Simulation summary

## reaction H2* → 2 H* on Mo(110) precovered with 2.3 PhEt per nm², 1.75 nm² cell, PhEt: ethylbenzene
harmonic transition-state theory on r²SCAN+rVV10//rev-vdW-DF2 results
remark: the same calculation in rev-vdW-DF2 missed its lab check on clean surfaces' barriers; it may split as it lands
log10(k_f/s⁻¹) at 200 °C: 12.4
log10(k_f/s⁻¹) at 300 °C: 12.5
log10(k_f/s⁻¹) at 400 °C: 12.6

## SiClI* → SiI* + Cl* on the Si-terminated NiSi2(111) surface
harmonic transition-state theory on RPBE//rev-vdW-DF2 results
log10(k_f/s⁻¹) at 200 °C: 10.4
log10(k_f/s⁻¹) at 300 °C: 10.7
log10(k_f/s⁻¹) at 400 °C: 11.0
log10 of the site-normalized backward rate constant in s⁻¹ at unit coverages, 300 °C: 8.1

## reaction Ru(CH3)(Cp)* → Ru(Cp)* + CH3* on Ru(0001)
harmonic transition-state theory on r²SCAN+rVV10//rev-vdW-DF2 results
remark: the same calculation in rev-vdW-DF2 missed its lab check on barriers; no saddle, as the path falls straight to the products
log10(k_f/s⁻¹) at 200 °C: 8.1
log10(k_f/s⁻¹) at 300 °C: 8.8
log10(k_f/s⁻¹) at 400 °C: 9.3
log10 of the site-normalized backward rate constant in s⁻¹ at unit coverages, 300 °C: 4.3

## elementary step CH3OH* → CH3* + OH* on θ-CuAl2(001) with Al termination
harmonic transition-state theory on r²SCAN+rVV10//rev-vdW-DF2 results
remark: the same calculation in rev-vdW-DF2 missed its lab check on barriers
log10(k_f/s⁻¹) at 200 °C: 3.2
log10(k_f/s⁻¹) at 300 °C: 5.2
log10(k_f/s⁻¹) at 400 °C: 6.7
log10 of the site-normalized backward rate constant in s⁻¹ at unit coverages, 300 °C: -12.4
log10 of the reactive sticking coefficient at 300 °C: -3.5

## reaction Ni(iPr-amd)2* → Ni(CH3CH(CH3)NC(CH2)NCH(CH3)CH3)(iPr-amd)* + H* on Ni/Si-terminated NiSi(111) precovered with 2.6 Si per nm², 1.54 nm² cell, iPr-amd: N,N'-diisopropylacetamidinate
harmonic transition-state theory on optB88-vdW//rev-vdW-DF2 results
remark: the same calculation in rev-vdW-DF2 missed its lab check on clean surfaces' barriers; the surface itself rearranges; the layer rearranges into a higher form than its reference, and a lower one may exist; may be too fast, as any rise to the separated fragments isn't counted
log10(k_f/s⁻¹) at 200 °C: -11.9
log10(k_f/s⁻¹) at 300 °C: -7.6
log10(k_f/s⁻¹) at 400 °C: -4.6

## the reaction Ta(NH3)Br3* → Ta(HBr)(NH2)Br2* on N-terminated ε-TaN(10-11)
harmonic transition-state theory on r²SCAN+rVV10//rev-vdW-DF2 results
remark: the same calculation in rev-vdW-DF2 missed its lab check on barriers; only an estimate, as no saddle converged
log10(k_f/s⁻¹) at 200 °C: -7.5
log10(k_f/s⁻¹) at 300 °C: -4.1
log10(k_f/s⁻¹) at 400 °C: -1.6
log10 of the reverse rate coefficient in s⁻¹ at 300 °C: 9.5

## SiH2Cl2* → SiHCl2* + H* on the Si-terminated TaSi2(10-12) surface
harmonic transition-state theory on RPBE//rev-vdW-DF2 results
log10(k_f/s⁻¹) at 200 °C: 12.9
log10(k_f/s⁻¹) at 300 °C: 13.0
log10(k_f/s⁻¹) at 400 °C: 13.0
log10 of the site-normalized backward rate constant in s⁻¹ at unit coverages, 300 °C: 9.9
log10 of the reactive sticking coefficient at 300 °C: -4.4

## CH3N(C)CHC* → CH3NC* + CHC* on Co(0001)
harmonic transition-state theory on optB88-vdW//rev-vdW-DF2 results
remark: the same calculation in rev-vdW-DF2 missed its lab check on barriers
log10(k_f/s⁻¹) at 200 °C: 1.6
log10(k_f/s⁻¹) at 300 °C: 3.6
log10(k_f/s⁻¹) at 400 °C: 5.1
log10 of the site-normalized backward rate constant in s⁻¹ at unit coverages, 300 °C: 1.5